DFT results

MgSc3NOF12 in R3m, no. 160; BSE on r2SCAN; N K-edge linear dichroism: 26.40 Mb; Bethe-Salpeter exciton binding energy E_b of the first N 1s absorption peak: 9.6 eV
Ca4ZrN3 in P21/m; DFT (r2SCAN); mean atomic volume: 19.5 Å³/atom
MgGa5N6 in P31m, no. 157; DFT (r2SCAN); B_0: 176 GPa
AgAu4I4Cl in I212121; DFT (r2SCAN); volumetric mass density: 6.33 g cm⁻³; E_compound − E_competing phases: 35 meV/atom; cohesive energy: 2.45 eV atom⁻¹